With PBEsol, we obtain for a neutral N vacancy (next to 1 Sc and 5 Y) in monoclinic YScN<sub>2</sub> (C2/m, no. 12) (pure-element reservoirs, 32-atom supercell) a formation energy E<sub>f</sub> of 3.35 eV.
Calculations on a neutral Ti-on-Ga antisite in TiGaAl (I41/amd) (24-atom cell, from the pure elements) with AM05 (remark: doubtful: it includes the strain energy of another functional's geometry) yield a formation energy E<sub>f</sub> of 0.51 eV.
Calculations on neutral antisite Al on the Ga sublattice in trigonal GaAl<sub>5</sub>N<sub>6</sub> (P3m1, no. 156) (pure-element reservoirs, 48-atom supercell) with r2SCAN yield a formation energy E<sub>f</sub> of -2.08 eV.
Calculations on a neutral Cs vacancy (site 1 of 2) in rhombohedral Cs<sub>2</sub>Sn<sub>2</sub>O<sub>3</sub> (R-3m, no. 166) (pure-element reservoirs, 28-atom supercell) with LDA (remark: doubtful: it includes the strain energy of another functional's geometry) yield a formation energy E<sub>f</sub> of 2.88 eV.